DFT results

RPBE//rev-vdW-DF2 gives atomic H adsorbed on Si-terminated tetragonal WSi2(112) precovered with 7.2 F per nm² (1.24 nm² cell) (remark: the same calculation in rev-vdW-DF2 missed its lab check on clean surfaces; the surface itself rearranges; may include a further rebuilding of the surface) a formation energy relative to H2(g) of -0.16 eV and a shift in adsorption energy vs. the clean surface (positive if weaker) of 0.36 eV.
RPBE//rev-vdW-DF2 gives OH on PF3-precovered Ir(111) (2.9 PF3/nm²) (1.03 nm² of surface per periodic cell) (remark: the same calculation in rev-vdW-DF2 missed its lab check on clean surfaces) an energy of formation from H2O(g) and H2(g) of 0.79 eV and a shift in adsorption energy vs. the clean surface (positive if weaker) of 0.11 eV.
r²SCAN gives Si_Al defect near the interface between amorphous Al2O3 and the amorphous SiO2 beneath it (1.7 Å into the amorphous Al2O3 from interface 2, at a site bonded to 4 O, Fermi level at the VBM of amorphous Al2O3, against Si and fcc Al) (remark: one site in one model; includes a wider rearrangement of the stack; not converged with the cell's size; not checked against measurements) a ΔEf, charge state +1 of -1.17 eV.
DD-PBE0 gives interstitial hydrogen in amorphous indium tin oxide (In:Sn = 1:1) (average over sites, Fermi energy at the conduction band bottom, with respect to ½H2) (remark: a learned potential made the glass; not checked against measurements) a ΔEf (charge +1) of -1.00 eV and an E_f (q = -1, hydride only at q = -1) of 1.41 eV.
r2SCAN+rVV10//rev-vdW-DF2 predicts that Rh(CH3C(O)CHC(CH2)O)(acac) adsorbed on Rh(100) (acac: acetylacetonate) (remark: the same calculation in rev-vdW-DF2 missed its lab check) has a formation energy (reference phases: Rh(s), CH4(g), H2O(g), H2(g)) of 9.06 eV.
HISS predicts that H interstitial close to the Ge(001)/Al2O3 interface (0.3 Å into the Ge from interface 2, the lower (001) face of Ge against Al2O3, bonded to 1 O at charge +1, bonded to 1 O at charge -1, Fermi level at the VBM of Ge, against H2 molecules) (remark: one site in one model; not checked against measurements) has a ΔEf, charge state +1 of -0.82 eV.
r2SCAN+rVV10//rev-vdW-DF2 predicts that adsorbed SiH2Cl on the Ni-terminated δ-phase Ni2Si(100) slab (lattice parameters b < a < c) with a preadsorbed PF3 coverage of 2.9 nm⁻² (1.05 nm² of surface per periodic cell) (remark: the same calculation in rev-vdW-DF2 missed its lab check on clean surfaces; the layer rearranges into a higher form than its reference, and a lower one may exist) has a ΔEf (vs. SiH4(g), HCl(g), H2(g)) of -2.72 eV and a shift in adsorption energy vs. the clean surface (positive if weaker) of 0.34 eV.
HSE predicts that an interstitial C defect in the near-interface region of a SiO2/4H-SiC(1-100) stack (5.1 Å into the amorphous SiO2 from interface 2, bonded to 1 O + 1 Si at charge +2, bonded to 1 O + 2 Si at charge -2, Fermi level at the VBM of 4H-SiC, against graphite) (remark: one site in one model; includes a wider rearrangement of the stack; not checked against measurements) has a ΔEf, charge state 0 of 3.92 eV.
optB88-vdW//rev-vdW-DF2 gives the SiH3/CoSi(100) adsorption system (Co/Si-terminated, 3.4 CO/nm² preadsorbed) (1.17 nm² of surface per periodic cell) (remark: the same calculation in rev-vdW-DF2 missed its lab check on clean surfaces) an energy of formation from SiH4(g) and H2(g) of -1.15 eV and a shift in adsorption energy vs. the clean surface (positive if weaker) of -0.12 eV.
r²SCAN predicts that interstitial oxygen in amorphous indium gallium oxide (In:Ga = 3:1) (site hosting a peroxo group at defect charge 0, one O neighboring Ga at 2.04 Å and In at 2.14 Å, its partner three In at 2.16, 2.32 and 2.40 Å, Fermi level at the bottom of the conduction band, with respect to 1/2 O2) (remark: a learned potential made the glass; not checked against measurements, and a related check on crystals missed; one site in one model; includes a lasting rearrangement of the glass) has a ΔEf (charge -2) of -0.09 eV.
HSE predicts that a near-interfacial V_Si center in a HfSiO4-on-Si(001) stack (0.4 Å into the Si from interface 1, the upper (001) face of Si against HfSiO4, at a site bonded to 2 O + 2 Si, Fermi level at the VBM of Si, against Si) (remark: one site in one model; includes a wider rearrangement of the stack; not converged with the cell's size; not checked against measurements) has a ΔEf, charge state 0 of 2.24 eV, a ΔEf, charge state -1 of 3.79 eV and a ΔEf, charge state -2 of 4.65 eV.
RPBE//rev-vdW-DF2 predicts that CH2N adsorbed on Al/Cu-terminated η2-CuAl(001) (axes b < c < a) (remark: the same calculation in rev-vdW-DF2 missed its lab check) has a ΔEf (vs. CH4(g), NH3(g), H2(g)) of 1.52 eV.
HSE06 (relaxed in HSE06) gives an H-occupied O vacancy in amorphous In-W oxide with In:W = 5:1 (site mean, EF set to the CBM, μ values = ½E(O2) and ½E(H2)) (remark: a learned potential made the glass; not checked against measurements; single trapped electrons weren't searched, and may be lower in hybrids; some of its traps are shallow in r2SCAN, and may ionise in a larger cell) a ΔEf (charge -1) of 4.00 eV.
RPBE//rev-vdW-DF2 gives CH2CH2I adsorbed on Ru(0001) precovered with 2.9 tmm per nm² (1.02 nm² cell, tmm: trimethylenemethane) (remark: the same calculation in rev-vdW-DF2 missed its lab check on clean surfaces; an adsorbed state may be short-lived) a ΔEf (vs. CH4(g), HI(g), H2(g)) of 3.62 eV.
optB88-vdW//rev-vdW-DF2 predicts that H_ad on the Al-terminated Al3Ta(110) slab already carrying 15.8 Ta adatoms per nm² (1.4 nm² of surface per periodic cell) (remark: the same calculation in rev-vdW-DF2 missed its lab check on clean surfaces) has a formation energy relative to H2(g) of -1.10 eV and a shift in adsorption energy vs. the clean surface (positive if weaker) of -1.15 eV.
HSE gives interstitial O near the interface of SiO2 on Si3N4 (0.5 Å into the amorphous SiO2 from interface 2, bonded to 2 Si at charge +2, bonded to 2 Si at charge -2, Fermi level at the VBM of amorphous Si3N4, against O2 molecules) (remark: one site in one model; includes a wider rearrangement of the stack; the defect moves or rebonds away from this site; not converged with the cell's size; not checked against measurements) a ΔEf, charge state +2 of -1.06 eV.